Calculations on an isolated sheet of WReS$_{4}$ (Pmmn) (1-layer-thick film) with HSEsol yield a work function of 4.5 eV.
Calculations on the Sr$_{3}$PdSn$_{3}$Bi$_{2}$(10-10) surface (P-62m) (14.1 Å thick film) with GGA-PBEsol yield a work function of 3.0 eV.
Calculations on the Nb$_{2}$RuAl$_{3}$(10-10) surface (P6$_{3}$/mmc) (4.5 Å thick film) with HSE (remark: doubtful) yield a work function of 3.8 eV.
With DFT-LDA, we obtain for the (11-20) surface of ScAuIn (P-6m2) (7.0 Å film) a work function of 4.2 eV.
Calculations on the MgPdGa(100) surface (Pnma) (5.8 Å thick film) with r2SCAN+rVV10+SOC yield a work function of 3.7 eV.
Calculations on a (010) surface slab of Ni$_{2}$SnSb (slab thickness of about 10 Å, surface indexed in the ordered cell) with GGA-PBEsol yield a work function of 4.5 eV.
With r²SCAN, we obtain for the Y$_{2}$ScIn$_{2}$(100) surface (P4/mbm) (3.9 Å thick film) a work function of 3.2 eV.
With HISS, we obtain for the Pt$_{3}$Pd(0001) surface (P6$_{3}$/mmc) (9.3 Å thick film) a work function of 5.8 eV.
Calculations on the SrPtCuAs$_{2}$(100) surface (P4/nmm) (8.7 Å thick film) with N12 yield a work function of 3.6 eV.
Calculations on the (100) surface of ZrRhPdAl (I-4m2) (8.3 Å film) with r2SCAN+rVV10 yield a work function of 4.0 eV.
With r²SCAN, we obtain for the AuAg$_{5}$Zn$_{6}$(100) surface (C2/m) (6.8 Å thick film) (remark: doubtful: the k-mesh, or the interpolation on it, may be too coarse) a work function of 4.6 eV.
Calculations on a neutral Sb vacancy in a sheet of GaAl3N3Sb (32-atom cell) with HSE (remark: doubtful) yield a work function of 4.4 eV.
With r2SCAN+SOC, we obtain for the ZrTaC$_{2}$(100) surface (P4/nmm) (9.6 Å thick film) a work function of 3.5 eV.
With MS-B86bl, we obtain for the SrAg$_{2}$Zn(11-20) surface (R3m) (4.5 Å thick film) a work function of 3.3 eV.
With HSE, we obtain for the (100) surface of SrMg2Zn2 (I4/mmm) (6.6 Å film) a work function of 3.2 eV.
Calculations on Zr-site vanadium in a sheet of ordered Hf$_{0.6}$Zr$_{0.4}$Se$_{2}$ (substituted fraction x = 1/4) with WC yield a work function of 5.6 eV.
Calculations on the RhCo(10-10) surface (P-3m1) (6.8 Å thick film) with HSE (remark: doubtful: the cells may be in different spin or electronic states, so their differences needn't come from the stated change) yield a work function of 4.6 eV.
With HSE, we obtain for the V$_{5}$Sb$_{4}$(110) surface (I4/m) (20.7 Å thick film) a work function of 4.4 eV.
With vdW-DF-C09, we obtain for a (001) surface slab of FeRh$_{2}$Al$_{8}$ (approximately 11 Å thick, indexed in the ordered unit cell, with In on the outermost Al sites) a work function of 4.2 eV.
Calculations on a (010) film of SrCaGa2 (about 8 Å thick (on the ordered crystal's own axes), with Ba for the outermost Ca) with r²SCAN yield a work function of 2.4 eV.
Calculations on the Sc$_{2}$Ag$_{2}$C(11-20) surface (R-3m) (9.7 Å thick film) with MVS yield a work function of 2.9 eV.
Calculations on the PdCu$_{5}$Zn$_{6}$(010) surface (Cmmm) (11.4 Å thick film) with HSE yield a work function of 4.4 eV.
Calculations on the (11-20) surface of CaNbO3 (R3c) (8.3 Å film) with BEEF-vdW yield a work function of 3.4 eV.
Calculations on a (10-10) film of CaMgAu2 (about 9 Å thick (on the ordered crystal's own axes), with Zn for the outermost Au) with GGA-PBEsol yield a work function of 3.5 eV.